Simulation summary

Within HSE06, the (100) face of Cd5SSe4 [I-4m2] (t_film = 6.4 Å) is found to have an average nearest-neighbor distance of 2.575 Å, a z_max − z_min of the slab's atomic positions of 4.658 Å and a shortest interatomic distance of 2.483 Å. Te substituting for Br (Te_Br) in a sheet of CuC2NH2Br (dopant: Te, 16.7%) was studied in HISS, where its calculated energy of the lowest unoccupied state relative to the highest occupied state equals 1.204 eV, its total spin magnetic moment of the cell equals 1 μ_B and its highest spin moment of any atom equals 0.329 μ_B. Within HSE06, Na6H2Cl3F [Cm] is found to have an average volume per atom of 18.4 Å3/atom. BeAg2Cl4 [I-42m] was studied in PBEsol, where its bulk modulus B equals 20 GPa. Within r2SCAN+rVV10, a neutral Rb self-interstitial (Rb_i) in glaserite-type Rb3NaRu2O8 (28-atom simulation cell, with respect to the elemental phases) is found to have a defect formation energy of 2.14 eV. Hf6NiGa2 [P-62m] was studied in PBEsol, where its ΔEf equals -0.42 eV per atom. The (110) face of YSc2In2N5 [I4/mmm] (t_film = 9.3 Å) was studied in r2SCAN, where its conduction band minimum below the vacuum level equals 3.29 eV. W substituting for Cu (W_Cu) (next to 4 Al and 4 Cu) in β1-Cu3Al [Fm-3m] (substitution level 1/24) was studied in r2SCAN, where its substitution energy equals 1.99 eV. The (10-10) surface of Zr3CoNi2Al3 [P-62m] (11.7 Å film) was studied in r2SCAN+rVV10, where its vacuum work function equals 3.81 eV. A neutral Mo-on-Ta antisite in Ti2TaMo2 [R-3m] (35-atom cell, from the pure elements) was studied in PBEsol, where its defect formation energy equals 0.13 eV. The (100) face of Mg3La2Pd2 [C2/m] (t_film = 4.8 Å) was studied in r2SCAN+SOC, where its calculated band gap equals 0.00 eV. A (100)-oriented slab of Ca3Mg2Zn2 (slab thickness of about 11 Å, surface indexed in the ordered cell) was studied in vdW-DF3-opt2, where its vacuum work function equals 3.36 eV.